crystal  method  bare Drude plasma energy [eV]  smallest eigenvalue of the unscreened plasma frequency tensor [eV]  ħω of the lowest plasmon [eV]  solar absorptance of an opaque sample [%]  visible transmittance T_vis at a film thickness of 10 nm [%]  energy width ΔE of the hyperbolic window [eV]
γ-CuTi  DFT (r2SCAN)  4.31  3.64  15.11  43  15  0.00